HSE run on Ac4Cu3MnO12 [Im-3m, no. 229] finished: calculated energy gap = 0.00 eV
HSE run on TlNiTc2O8 [C2/m, no. 12] finished: calculated energy gap = 0.00 eV
r²SCAN run on Y3Mg3IrCuAu [P-6, no. 174] finished: calculated energy gap = 0.00 eV
HSE run on scandium trichloride [R-3, no. 148] finished: calculated energy gap = 5.16 eV
HSE run on AgGaP2S6 [Pbca] finished: calculated energy gap = 3.33 eV
HSE run on Ba3Tb2O5Cl2 [I4/mmm, no. 139] (remark: 4f levels left out) finished: calculated energy gap = 5.00 eV
HSE run on C16H13N3O2 [P-1, no. 2] finished: calculated energy gap = 2.80 eV
HSE run on MgCo5(P2O7)4 [P-1, no. 2] finished: calculated energy gap = 1.48 eV